## SnGeSe2 (P21/m)
rVV10 results
calculated band gap: 0.71 eV

## Mn3N (P-6m2)
HSE06 results
calculated band gap: 0.00 eV

## CaGaAl2 (Pnma)
r2SCAN+rVV10 results
calculated band gap: 0.00 eV

## Mg3Zn2Sn (P4/mmm), (110) surface, 4.7 Å film
PBEsol results
calculated band gap: 0.00 eV

## triclinic V2NiF12 (P-1, triclinic), 2D slab, 1 layer
r2SCAN+rVV10 results
calculated band gap: 1.47 eV

## Ag5Se4 (I4/m), (001) surface, 8.6 Å film
HSE06 results
calculated band gap: 0.00 eV

## Ga8Pd6Mg, (10-11) thin film, about 12 Å thick (on the ordered crystal's own axes), with Sn for the outermost Ga
r²SCAN results
calculated band gap: 0.00 eV

## triclinic Sn2Hg2AgCu3S4Se4 (P1, triclinic)
HSE06 results
calculated band gap: 0.46 eV

## tetragonal HfLa4As5 (I4, tetragonal), (100) surface plane, 14.1 Å film
HISS results
calculated band gap: 0.00 eV

## tetragonal RuBaP (P4/nmm, tetragonal), (101) surface plane, 7.4 Å film
r²SCAN results
calculated band gap: 0.00 eV

## AuLa2Ge, (110) thin film, about 10 Å thick (on the ordered crystal's own axes)
vdW-DF-cx results
calculated band gap: 0.00 eV

## Ti2Mo (I4/mmm)
LDA results
calculated band gap: 0.00 eV

## orthorhombic CrVGe2O8 (Imm2, orthorhombic)
optB88-vdW+U results
remark: doubtful: the gap is so narrow that the bands may be crossed or inverted
calculated band gap: 0.13 eV

## hexagonal Ga5RhZr3 (P-62m, hexagonal), (10-10) surface plane, 17.2 Å film
HSE06 results
calculated band gap: 0.00 eV

## hexagonal Sn2IrLa6 (P-62m, hexagonal), (10-10) surface plane, 22.0 Å film
r²SCAN results
calculated band gap: 0.00 eV

## hexagonal TiO2 (P63/mmc, hexagonal)
HSE06 results
calculated band gap: 5.00 eV
lab value: TiO2 (phase not stated): band gap 3.0 eV (298 K)

## monoclinic Ni6Co3Cu5 (Cm, monoclinic)
PBEsol results
calculated band gap: 0.00 eV

## orthorhombic In2Ba3Ge2 (Immm, orthorhombic)
HSE06 results
calculated band gap: 0.00 eV

## orthorhombic ordered MgS0.5Se0.5 (Pmmn, orthorhombic), (010) surface plane, 5.3 Å film
HSE06 results
calculated band gap: 3.39 eV

## monoclinic InAl2YN4 (P2/m, monoclinic)
HSE06 results
calculated band gap: 2.71 eV

## orthorhombic NbAgCs2S4 (Fddd, orthorhombic), (010) surface plane, 17.6 Å film
HISS+SOC results
calculated band gap: 2.97 eV

## Mg3Ir2PdIn3, (10-10) film, about 13 Å thick (on the ordered crystal's own axes), with Hg for the outermost In
HSE06 results
calculated band gap: 0.00 eV

## tetragonal ordered HgSe0.5Te0.5 (I-42d, tetragonal)
HSEsol results
calculated band gap: 0.00 eV

## hexagonal Co6TaSi6 (P6/mmm, hexagonal), (10-11) surface plane, 7.3 Å film
r²SCAN results
calculated band gap: 0.00 eV